First-principles data

When the calcium manganese nitride CaMnN$_{2}$ (P6$_{3}$/mmc) (+1.5% (11$\bar{2}$0) biaxial strain, out-of-plane dimension fixed) is calculated with PBE, the net spin moment is 0.74 Bohr magnetons per atom.
When scacchite (MnCl2) (R-3m) is calculated with LDA (remark: not the ground state), the volume is 20.1 Å³/atom.
When Fe$_{2}$Ru$_{2}$Ni intermetallic (I4mm) is calculated with PBEsol, the electronic DOS in a window of about ±0.2 eV centered on the Fermi energy is 1.263 states/eV per atom, the DOS spin polarization near E$_{F}$ is -18.32 % and the maximum local spin moment is 2.528 μ_B.
We ran PBE on the zinc tin sulfide ZnSn$_{3}$S$_{4}$ (R$\bar{3}$m) and found that its electronic DOS in a window of about ±0.2 eV centered on the Fermi energy is 0.035 states/eV per atom.
When the silver tantalum phosphide AgTaP$_{2}$ (R$\bar{3}$m) is calculated with PET-OMat-S (machine-learned potential), the volume is 17.3 Å³/atom.
We ran r2SCAN on Al$_{2}$BN$_{3}$ (P6$_{3}$mc) (4 GPa) and found that its a is 2.932 Å, its cell length c is 14.23 Å, its theoretical density is 3.348 g/cm³, its mean nearest-neighbour distance is 1.710 Å, its minimum first-shell distance around N is 1.511 Å and its longest N–neighbour distance in the first coordination sphere is 1.881 Å.
When ecandrewsite (zinc metatitanate) is calculated with PBEsol, the theoretical density is 5.218 g/cm³, the mean nearest-neighbour distance is 1.902 Å, the a is 5.068 Å, the cell length c is 13.84 Å and the closest interatomic contact involving zinc is 2.018 Å. When it is measured, the density is 5.16 g/cm³ and a = 5.079, c = 13.927 Å (ilmenite).
We ran LDA on ordered Ge$_{1.5}$Si$_{1.5}$N$_{4}$ (Imm2) (+3% (001) biaxial strain, out-of-plane dimension fixed) and found that its ε$_{s}$ is 15.6.
We ran LDA on AgCu$_{5}$Sn$_{2}$ intermetallic (Pm) (+0.5% (001) biaxial strain) and found that its volume is 14.2 Å³/atom.
When Mg$_{2}$PtPd intermetallic (Fm$\bar{3}$m) ([111] axis strained uniaxially by +0.5%) is calculated with LDA, the calculated band gap E$_{g}$ is 0.00 eV.
When MoRuPt4Si6 (No. 6) (+1.12% shear strain between [010] and [001]) is calculated with PBEsol, the mean nearest-neighbour distance is 2.424 Å, the minimum first-shell distance around Pt is 2.360 Å and the longest Pt–neighbour distance in the first coordination sphere is 2.938 Å.
When the indium gallium copper oxide InGaCuO$_{4}$ (R3m) ([0001] axis strained uniaxially by +1%) is calculated with PW91, the calculated band gap E$_{g}$ is 0.00 eV.
When the sodium manganese hafnium fluoride NaMnHfF$_{7}$ (Cmcm) is calculated with PBE+U, the a is 6.750 Å, the length of lattice vector b is 10.68 Å and the cell length c is 8.217 Å.
We ran rev-vdW-DF2 on SiSeH$_{2}$ (P4/mmm) and found that its frequency of the lowest Γ-point optical mode (negative values denote imaginary frequencies) is -44.17 cm-1.
When La3Sc (Imm2) (-1.2% uniaxial strain along [010]) is calculated with MACE-MPA-0 (machine-learned potential), the volume is 33.6 Å³/atom.
We ran LDA on MoAg (R-3m) (remark: doubtful) and found that its mean magnitude of the group velocity on the Fermi surface is 6.082 10⁵ m/s.